Sc<sub>0.5</sub>Y<sub>0.5</sub>Si in #63, chemically disordered alloy by r²SCAN => volume 20.0 Å³/atom
barium strontium gold oxide BaSr<sub>4</sub>Au<sub>2</sub>O<sub>8</sub> in #139, gold-site vacancy (VAu) by r2SCAN with HSE06 band edges => transition level above valence band (+3/+2) 0.21 eV, transition level below conduction band (+3/+2) 2.81 eV, transition level above valence band (+2/0) 1.06 eV, transition level below conduction band (+2/0) 1.96 eV, transition level above valence band (0/-1) 1.51 eV, transition level below conduction band (0/-1) 1.50 eV
hafnium oxide HfO<sub>2</sub>, interstitial nickel (Ni<sub>i</sub>) diffusion, monoclinic, q = +2 by RPA+ on r2SCAN's orbitals (remark: At the highest saddle the closed shell isn't the lowest electronic state; If the spin changes on the way, to 2 unpaired electrons, the barrier in r2SCAN could be as low as 3.27 eV; If the spin changes on the way, to 2 unpaired electrons, the barrier in HSE06 could be as low as 3.10 eV; this method missed its lab check) => migration barrier (within the (1 0 0) plane) 3.85 eV
zirconium gallium nitride Zr<sub>10</sub>Ga<sub>6</sub>N in #162, (10-11) surface plane, Ga (out of ZrGa) termination above Zr, Zr (out of ZrGa) and ZrGa by r²SCAN => surface energy 1.97 J/m2
lanthanum ruthenium silicide La<sub>3</sub>RuSi<sub>3</sub> in #12, (20-1) surface plane, La termination above La and La by r²SCAN => work function 2.20 eV
BaSi(PO<sub>4</sub>)<sub>2</sub> in #12 by r²SCAN => nearest neighbours (P–O) 1.52 Å, nearest neighbours (Si–O) 1.73 Å, nearest neighbours (Ba–O) 2.77 Å
BaCaNi intermetallic in #12 by r2SCAN+rVV10 => magnetisation 0.014 T, spin polarisation at Fermi level -20 %
calcium tin oxide Ca<sub>2</sub>SnO<sub>4</sub> in #55, (110) surface plane, Ca termination above O, from the bulk band edges by HSE => ionization energy 5.37 eV